Simulation summary

| crystal | symmetry | system | theory | remark | result |
|---|---|---|---|---|---|
| BaSiOSe₂ | P2₁2₁2₁ | on the lattice of SrSiOSe2 | DFT-PBEsol | - | calculated minimum direct band gap 2.685 eV |
| AlLiS₂ | I-42d | - | DFT-r2SCAN | - | harmonic average of the effective mass of holes over crystal directions 0.759 mₑ; polycrystalline shear modulus in the Voigt-Reuss-Hill approximation 24.12 GPa; Hill Young's modulus E_H 62.17 GPa; elastic stiffness coefficient c11 71.08 GPa; elastic stiffness coefficient c12 30.02 GPa |
| In₃TiC₃ | P6₃/mmc | - | DFT-HSE06 | doubtful: a missing or small moment may come from starting with too little spin, or none | density of states N(E) averaged over approximately E_F ± 0.4 eV 0.324 states/eV per atom |
| ZnCdMg₄S₆ | P2/m | - | DFT-r2SCAN | - | m_e* 0.33 mₑ |